DFT results

anatase (TiO₂) (+1.12% [001]/[100] shear strain) was studied in DD-RSH-CAM, where its calculated VBM–CBM gap equals 4.60 eV. When unstrained TiO2 (anatase, I41/amd) is measured, the band gap is 3.25 eV.
Within r²SCAN+D3(BJ), NbMo₂Se₄Te₂ (P-6m2) is found to have an average volume per atom of 23.0 Å^3/atom.
Li₂PbI₄ (Imma) was studied in PET-OMat-S (machine-learned potential), where its heat of formation equals -1.02 eV/atom.
Within PET-OMat-S (machine-learned potential), Na₂CaBr₄ (I4/mmm) is found to have a heat of formation of -1.77 eV/atom.
Cd₄SSe₂Te (R3m) was studied in PBEsol, where its density of states N(E) averaged over approximately EF ± 0.2 eV equals 0.187 states/eV per atom.
Within PET-OMat-S (machine-learned potential), In₂Si (Fm-3m) is found to have a C11 of 53.47 GPa, a C12 of 44.96 GPa and a C44 of -5.32 GPa.
Within r²SCAN+rVV10, Mg₂HfZrRh₂Ga₂ (Fmm2) is found to have a density of states N(E) averaged over approximately EF ± 0.4 eV of 0.443 states/eV per atom.
Within HSE06, In₂MoO₆ (I-42m) is found to have a calculated VBM–CBM gap of 3.60 eV.